r²SCAN+rVV10 gives ScGeO (P4/nmm, No. 129) a total magnetic moment per atom of 0.00 Bohr magnetons per atom.